Simulation summary

Q: What does PBEsol give for P substituting for Ge in GeSi7 in R3m (1 in 4)?
A: The substitution energy is 0.10 eV.

Task: estimate the r2SCAN result for the Si_P defect in a sheet of MnPTe3 (1-in-6 replacement) (remark: doubtful: it includes the strain energy of another functional's geometry).
Answer: substitution energy -0.88 eV

Task: estimate the PBE result for the S_Sb defect (next to 3 Al and 1 In) in InAlSb2 in R3m (1-in-14 replacement) (remark: doubtful).
Answer: substitution energy -0.15 eV

Task: estimate the PET-MAD-S 1.6 (machine-learned potential) result for the Hf_Ti defect in SrPbTi2O6 in I4mm (1-in-6 replacement).
Answer: substitution energy -0.76 eV

Task: estimate the WC result for the Au_Pb defect in La2PbS4 in I-42d (1-in-4 replacement) (remark: doubtful: it includes the strain energy of another functional's geometry).
Answer: substitution energy 2.54 eV

Q: What does PBEsol give for the Ta_W defect in NbW2CN2 in P-6m2 (biaxially strained by -2.4% in the ordered crystal's own (0001) plane, 1 out of 8)?
A: The substitution energy is -1.48 eV.

Q: What does SevenNet-0 (machine-learned potential) give for the Ge_Si defect (8-fold site) in ZrCuSi2 in P4/nmm (1-in-16 replacement)?
A: The substitution energy is -0.01 eV.

Task: estimate the LAK result for the Pb_In defect (site 2 of 3) in InAlPAs in Pm (1-in-6 replacement) (remark: doubtful: it includes the strain energy of another functional's geometry).
Answer: substitution energy 1.90 eV

Task: estimate the r2SCAN+rVV10 result for the Li_Pd defect in Pt3Pd2 in C2/m (1-in-12 replacement) (remark: doubtful: it includes the strain energy of another functional's geometry).
Answer: substitution energy -1.37 eV

Q: What does PBE+D3(BJ) give for the Ge_Bi defect (next to 1 Se and 5 Te) in BiSbSeTe2 in P1 (1-in-6 replacement)?
A: The substitution energy is 0.50 eV.

Q: What does PBE+D3(BJ) give for the Zn_Ga defect (site 7 of 8) in Ga8Se5S3 in P3m1 (1-in-24 replacement)?
A: The substitution energy is 0.81 eV.

Q: What does PBEsol give for the Sb_Hf defect in HfNi3 in P63/mmc (1-in-6 replacement) (remark: doubtful: it includes the strain energy of another functional's geometry)?
A: The substitution energy is 2.16 eV.

Q: What does r2SCAN give for the Sb_Si defect (site 4 of 4) in MoSi4C5 in P3m1 (1-in-16 replacement) (remark: doubtful)?
A: The substitution energy is 3.29 eV.

Task: estimate the MACE-MPA-0 (machine-learned potential) result for Al substituting for Si (site 2 of 2) in GeSi5N8 in I-4 (1 in 20).
Answer: substitution energy 0.19 eV

Q: What does PBE give for the Al_Ge defect (next to 1 Ge and 3 Si) in Ge3Si3C2 in P3m1 (1-in-12 replacement)?
A: The substitution energy is 0.38 eV.

Q: What does PBEsol give for the Ga_Al defect in In5AlP5As in P3m1 (1-in-4 replacement)?
A: The substitution energy is 0.41 eV.